Simulation summary

When a parallel bilayer of boron phosphide on MoS2 midway between AbA Bc and AbA Ca stacking (stacking notation starts at the bottom, capitals mark anions, common in-plane lattice imposed on the layers) is calculated with RPA@PBEsol on r2SCAN+rVV10 geometries (remark: not checked against measurements; sensitive to the layer spacing, which this method didn't relax), the energy relative to AbA Bc stacking is 22.84 meV per unit cell. We ran rev-vdW-DF2 on a parallel bilayer of boron phosphide on WS2 in AbA Ca stacking (sites lettered from the bottom, anions in capitals, strained to a common lattice) (remark: not checked against measurements; sensitive to the choice of valence shells) and found that its energy relative to AbA Bc stacking is 41.08 meV per unit cell and its spacing of the atomic planes bounding the van der Waals gap is 3.554 Å.